Computed values

- trigonal Y₃PTe₂ (P3̄m1): LDA density of states within about 0.4 eV of the Fermi level 0.481 states/eV per atom
- AgInS2 (R3m): r2SCAN density of states within about 0.4 eV of the Fermi level 0.149 states/eV per atom
- TiNbCu4Al2 (P4/mmm), 1 + 1 superlattice: PBEsol density of states within about 0.4 eV of the Fermi level 0.584 states/eV per atom, spin polarisation near the Fermi level 0.75 %, largest spin moment on one atom 0.424 μB
- RuCoCuGa (P4mm): PBEsol density of states within about 0.4 eV of the Fermi level 1.080 states/eV per atom, spin polarisation near the Fermi level -38.13 %, largest spin moment on one atom 1.105 μB
- orthorhombic Ti₂AgAu (Pmm2), superlattice, 3/3 stacking: LDA density of states within about 0.4 eV of the Fermi level 1.269 states/eV per atom, spin polarisation near the Fermi level 3.09 %
- monoclinic ZrTiTe₄ (P2/m): rev-vdW-DF2 density of states within about 0.4 eV of the Fermi level 0.468 states/eV per atom
- tetragonal HfNiAuSi₂ (I4̄m2): vdW-DF density of states within about 0.4 eV of the Fermi level 0.353 states/eV per atom
- hexagonal NbMo₂Ru₃ (P6̄m2): SOGGA11 density of states within about 0.4 eV of the Fermi level 0.984 states/eV per atom